formula	space group	system	method	remark	result
clean Al-terminated Al<sub>8</sub>Mo<sub>3</sub>(001) surface (C2/m)	-	cut with its top layer 1.16 Å above the next (Mo) layer, primitive surface cell, cell with β = 101°	PBEsol + Boltzmann transport	the same calculation in r2SCAN missed its lab check on pure metals	diffuseness 1 - p of electron scattering (share of drift momentum lost, 0 if specular) 0.135; added resistivity times thickness per surface of a thick film (averaged over current directions) 118.07 μΩ cm nm; added resistivity times thickness per surface of a thick film (current along [010]) 94.57 μΩ cm nm; added resistivity times thickness per surface of a thick film (current along [100]) 141.89 μΩ cm nm; diffuseness 1 - p of electron scattering (share of drift momentum lost, 0 if specular) (before relaxation) 0.135; added resistivity times thickness per surface of a thick film (if it were fully diffuse) 874.04 μΩ cm nm
an isolated pair of neutral Ne and Bi atoms	-	lowest electronic state found, the interaction energy over the bare nuclei's repulsion	scalar-relativistic r2SCAN	not checked against measurements; lacks spin-orbit coupling, which matters here	screening function (0.9 Å apart) 0.0131; screening function (1 Å apart) 0.00936; screening function (1.1 Å apart) 0.00659; screening function (1.2 Å apart) 0.00462; screening function (1.3 Å apart) 0.00326; screening function (1.4 Å apart) 0.00232
bare (111)-oriented iridium surface	-	Cl atom (in Cl2Si; bonded to Si) of reacted Si2Cl6 (split into Cl2Si (on Ir), Cl3Si (on Ir) and Cl (on Ir)), coverage 0.98 per nm²	r2SCAN ΔSCF on r2SCAN+rVV10 geometries	its lab check passed, but had no case like this; other products may be lower	core-level Cl 2p3/2 binding energy (from the Fermi level, calibrated to one measured line) 198.83 eV
indium zinc oxide (amorphous, 1 In per 2 Zn)	-	In atom (bonded to 5 O; 2.43 Å from the defect) at interstitial H (charge -1; as a hydroxyl; nearest metals Zn at 2.4 Å, In at 2.4 Å, In at 2.8 Å, Zn at 3.0 Å and In at 3.0 Å)	r2SCAN	not checked against measurements; a learned potential made the glass; it may ionize in a larger cell; metals trap two of the electrons, and in HSE06 such forms are almost never as stable as charge +1; without the cell's charged background, about 0.2 eV higher per unit of positive charge; with the core hole its sign may differ	initial-state In 1s binding-energy shift (relative to its element's mean in the defect-free film) 0.21 eV; initial-state In 1s binding-energy shift (relative to the same atom without the defect) 0.07 eV
amorphous Al2O3 with 7.2 OH per nm²	-	reaction O-H* + InCp → O-In* + CpH (InCp = (cyclopentadienyl)indium), 1.11 nm² cell, gas at 10 Pa	transition-state theory on r2SCAN+rVV10	this method missed its lab check on sticking probabilities; one patch of a glass that a learned potential made; the adsorbed molecule has a nearly broken bond; the slab has a lower form	Arrhenius activation energy of the reaction from the adsorbed state (250 °C) 0.71 eV; log10 of the prefactor of the reaction from the adsorbed state in s⁻¹ (250 °C) 13.1; log10 of the rate constant of the reaction from the adsorbed state in s⁻¹ (250 °C) 6.3
InGaZnO<sub>4</sub> (space group R3m) doped with 3.1×10²¹ cm⁻³ Ce on 25% of the In sites	-	crystal with Ga and Zn in separate layers, periodic array of neutral dopants, at the undoped r2SCAN lattice	r2SCAN	not checked against measurements	mean linear lattice strain if the cell were freed 1.025 %; lattice strain along c if the cell were freed -0.192 %; lattice strain perpendicular to c if the cell were freed 1.634 %; linear lattice strain per dopant density 3.34 Å³; theoretical change in the band gap from the dopants' lattice strain alone -0.088 eV
surface reaction CH<sub>2</sub>C(CH)CH<sub>2</sub>O(ads) + O(ads) → CH<sub>2</sub>C(C)CH<sub>2</sub>O(ads) + OH(ads) on Ru(10-15)	-	-	optB88-vdW//rev-vdW-DF2	the same calculation in rev-vdW-DF2 missed its lab check	activation barrier from the separately adsorbed reactants 1.17 eV
Ge(110):H	-	reaction Ge2H6(g) + H* → GeH3* + GeH4(g) (exchange with a surface group; the molecule's Ge atom gives one of its own H atoms to the leaving group, and takes the surface's) at a surface Ge atom, 1.36 nm² cell	RPBE//r2SCAN+rVV10	not checked against measurements	activation barrier (from the adsorbed state) 1.40 eV; transition-state energy (relative to the separated reactants) 1.56 eV; reverse barrier (from the adsorbed products) 1.41 eV; overall barrier (largest rise from any state to a later one, desorption included) 1.56 eV
aqueous oxidation of the Si-C bond of Si(OSiH3)3-CH3 (a cluster model of a low-k organosilicate) by HO2⁻	-	3 further explicit waters, etchant at 1 mol/L, multistep oxidation	ωB97M-V/SMD//B3LYP-D4	this method missed its lab check; probably too high, as this functional overestimates saddles with a long O-O bond	electronic energy of the second transition state relative to the separated reactants (C-O forms, Si-C breaks and O-O breaks) 59.0 kJ/mol
(21-31) twin boundary in hcp hafnium	-	-	r2SCAN	may depend on the cell's size; the boundary is a wide layer	radius of the largest interstitial hole, to the nearest nucleus 2.25 Å
Si	Fd-3m	ordered alloy with As on 1 of 8 Si sites, neutral Si7As cell of symmetry P-43m, in shear on (111) along [11-2], other stresses relaxed	r2SCAN	-	true shear stress (at 42% shear strain) 7.83 GPa; true shear stress (at 45.5% shear strain) 7.88 GPa; true shear stress (at 49% shear strain) 7.79 GPa; true shear stress (at 52.5% shear strain) 4.21 GPa
amorphous TiO<sub>2</sub> surface with an OH density of 4.1 nm⁻²	-	MoO2Cl2 adsorbed on a full inhibitor layer of butanethiol (bound by BuSH + OH* → C4H9S* + H2O; 2.7 per nm²), less one molecule per cell,, 1.46 nm² cell	transition-state theory on rev-vdW-DF2//r2SCAN+rVV10	not checked against measurements; one patch of a glass that a learned potential made; with estimated vibrations	Arrhenius activation energy of molecular desorption (400 °C) 1.24 eV; log10 of the rate constant of molecular desorption in s⁻¹ (250 °C) 5.9; log10 of the rate constant of molecular desorption in s⁻¹ (400 °C) 8.6; log10 of the rate constant of molecular desorption in s⁻¹ (550 °C) 10.3